First-principles data

crystal, space group, theory, result
tetragonal Sc5Co4Zn, "P4/mmm, no. 123", r²SCAN, maximum sphere-projected spin moment 1.26 μB
monoclinic Na3TbAc2S6, "C2/m, no. 12", r²SCAN+rVV10 shifted to the HSE06 gap, "n (λ = 589 nm, E at 37° to c) 2.20; RI at 589 nm (along b) 2.32; n(589 nm) at 47° from the a axis 2.32"
tetragonal Y4CuZn3, "P4/mmm, no. 123", r²SCAN, ρλ along the worst axis 16.7 ×10⁻¹⁶ Ω m²
rhombohedral KNaGa2Br8, "R-3, no. 148", r²SCAN+rVV10, size of the Na NMR quadrupolar coupling CQ 0.216 MHz; highest-frequency Na NQR line 0.108 MHz; zz component of the Ga electric-field-gradient tensor in its principal axis system -0.65 ×10²¹ V/m²; Ga-site field-gradient asymmetry parameter 0.00; size of the Ga NMR quadrupolar coupling CQ 2.68 MHz; highest-frequency Ga NQR line 1.34 MHz